Simulation summary

At the DFT (r2SCAN) level, polar orthorhombic ZrO2 (space group 29) with cation-site Gd at 6.25% and compensating O vacancies on 1.56% of the O sublattice ((111) film at +1% biaxial strain, one quasi-random Zr30Gd2O63 cell, uniform polarization reversal with the polar and spacer layers swapping roles) (remark: not checked against measurements) shows a polarisation switching barrier of 16.1 meV per formula unit, an energy of the switched state referenced to the as-built state, dopants staying on the same sites of -0.2 meV per formula unit and a Ps along c (ΔP/2) of 43.2 μC/cm2.
According to PBE0-D4//rev-vdW-DF2, solid Ba(C5Me5)2(C4H13N3) (C4H13N3 has SMILES NCCNCCN) (molecular crystal, space group C2/c, 4 formula units per primitive cell, an ordered model of a disordered crystal) (remark: the same calculation in rev-vdW-DF2 missed its lab check on differences between like compounds) has a vibrationless sublimation energy Δ_subE at 0 K of 147.9 kJ mol⁻¹, an enthalpy of sublimation at 298 K, estimated as the static sublimation energy minus 2RT of 142.9 kJ mol⁻¹ and a D4 contribution to ΔE_sub (static) of 143.2 kJ mol⁻¹.